formula	symmetry	case	method	result
LaLi3N2	No. 206	-	PBE0	theoretical band gap 3.3 eV
BMg3Sb3	No. 176	(11-20) face	r2SCAN+rVV10	surface energy 0.4 J/m²
ScAgSi	F-43m	-	DFT (r2SCAN)	volume 20 Å³ per atom
alpha-oxovanadium(IV) sulfate	-	-	hybrid DFT (HSE06)	theoretical least direct gap 3.85 eV
Al2Ca3O12Ti3	No. 230	-	DFT (PBEsol)	density 3.65 g/cm³; energy above competing phases 27 meV/atom
AlCaCeGeO6	No. 146	-	r2SCAN+U	volume 11 Å³ per atom
Mn4N5Sc	No. 156	(01-13) face	DFT (r2SCAN)	surface energy 1.2 J/m²
hexagonal Mn3Sn	P63/mmc	-	DFT (r2SCAN)	magnetic moment 0.0 μB per atom
Ir4Mn5PdRh	No. 107	-	DFT (r2SCAN)	density 13.78 g/cm³; energy above competing phases 30 meV/atom; cohesive energy 5.34 eV/atom; states at Fermi level 0.55 per eV per atom
As2BaBe2	No. 139	-	hybrid DFT (HSE06)	theoretical band gap 0.7 eV
PSi5Zn	No. 164	-	r2SCAN+rVV10	magnetic moment 0.0 μB per atom
O49Ta2Ti22	No. 25	-	r2SCANh	theoretical band gap 2.3 eV